First-principles data

formula & case & theory & remark & core-level Co 2p3/2 binding energy (from the Fermi level, calibrated to one measured line) [eV] \\
\hline
CoSi$_{2}$(111) without adsorbates, its outer trilayer consisting of one Co plane between two Si planes & surface Co atom (bonded to 7 Si, and to Si of the adsorbate; 0.4 Å below the adsorbate-free surface's top heavy atom) beside reacted SiHMe3 (split into C3H9Si (on Co) and H (on Co and Si)), coverage 0.91 per nm² & RPBE ΔSCF on r2SCAN+rVV10 geometries & its lab check passed, but had no case like this; its calibration, in a metal, may not carry over; other products may be lower & 778.55 \\
pristine Co(0001) & surface Co atom (bonded to 2 H and 9 Co; 0.1 Å above the adsorbate-free surface's top heavy atom) beside reacted AsH3 (split into As (on Co) and 3 × H (on Co)), coverage 1.19 per nm² & r2SCAN ΔSCF on r2SCAN+rVV10 geometries & its lab check passed, but had no case like this; its calibration, in a metal, may not carry over; other products may be lower; about the mean of a spin-split line & 778.40 \\